Simulation summary

| Crystal | Space group | Case | Theory | Remark | Isotropic hyperfine coupling constant of ⁶⁷Zn [MHz] | ⁶⁷Zn anisotropic hyperfine constant b (A∥ = a + 2b) [MHz] |
|---|---|---|---|---|---|---|
| InGaZnO₄ | P2/m | Li–H complex (Li_Zn–Hᵢ), Ga and Zn ordered in rows, charge +1, spin 1/2, about C1 symmetry, nucleus: Zn with 4 O at 1.93 to 1.98 Å, 2.53 Å from the atom with the most spin | DD-PBE0 on HSE06 geometries | the isotropic part lacks core polarization | -16.6 | 1.83 |
| wurtzite ZnO | P63mc | As on Zn's site, charge +2, spin 1/2, about C3v symmetry, nucleus: Zn with 4 O at 1.96 to 1.99 Å, 5.63 Å from the atom with the most spin, mean of 3 alike | PBEsol on HSE06 geometries | this charge is never the stable one; the isotropic part lacks core polarization | 1.52 | 0.11 |